Computed values

At the ωB97M-V//r2SCAN+rVV10 level, the reaction Zn* + 2 Hhfac(g) → Zn vacancy holding 2 H + Zn(hfac)2(g) at a top Zn atom (originally bonded to 3 O) on clean (10$\bar{1}$0) facet of wurtzite-structure ZnO (in-plane supercell area: 1.34 nm2) (remark: r2SCAN+rVV10 missed its lab check on which materials etch; a structure isn't fully relaxed) shows an overall reaction energy per removed atom of -1.20 eV. According to DFT-r2SCAN, an O atom (bonded to 2 In and 1 Zn; 2.74 Å from the defect) at interstitial H (charge -1; as H on metal; nearest metals Zn at 1.7 Å, In at 1.8 Å, Zn at 2.7 Å, Zn at 2.8 Å and Zn at 2.8 Å) in a-InZnO (In:Zn = 1:1) (remark: such values missed their lab check; a learned potential made the glass; usually not the lowest form at this charge) has a NQCC C_Q for ¹⁷O of 4.15 MHz and an electric-field-gradient (EFG) asymmetry η of 0.22. At the PBEsol on HSE06 geometries level, a N–Sn defect pair (N$_\text{O}$–Sn$_\text{Si}$) in quartz (SiO$_{2}$) (#154) (charge 0, spin 1/2, about C1 symmetry, nucleus: N with 1 Si at 1.71 Å and 1 Sn at 1.99 Å, part of the defect and with the most spin) shows a ¹⁴N Fermi contact hyperfine constant of 16.2 MHz, a ¹⁴N anisotropic hyperfine constant b (A∥ = a + 2b) of 37.9 MHz, a ¹⁴N nuclear quadrupole coupling constant of 4.57 MHz and a site spin magnetisation (Voronoi-cell integration) of 0.861 electrons. At the ωB97M-V//PBE0-D3(BJ) level, the gas-phase reaction Rh(Me-amd)(C2H4)2 + NH3 → Rh(NH2)(C2H4)2 + HMe-amd (Me-amd: N,N'-dimethylacetamidinato) (remark: not checked against measurements) shows a ΔH(298 K) of reaction of 128.4 kJ/mol, a Gibbs free energy of reaction at 298 K and 1 bar of 120 kJ/mol, a Gibbs free energy of reaction at 500 K and 1 bar of 111 kJ/mol and a Gibbs free energy of reaction at 700 K and 1 bar of 102 kJ/mol.